Compound; Case; Method; Remark; Quadrupole coupling C_Q of ¹⁷O [MHz]; Field-gradient asymmetry η
amorphous InGaZnO4 quenched at 270 K/ps; "O atom (bonded to 2 In and 2 Zn; 3.48 Å from the defect) at interstitial H (charge -1; as a hydroxyl; nearest metals Ga at 2.5 Å, Zn at 2.6 Å, Zn at 2.7 Å, In at 2.7 Å and Zn at 2.8 Å)"; r2SCAN; "such values missed their lab check; a learned potential made the glass; it may ionize in a larger cell; metals trap two of the electrons, and in HSE06 such forms are almost never as stable as charge +1; includes a lasting rearrangement of the glass"; 2.07; 0.86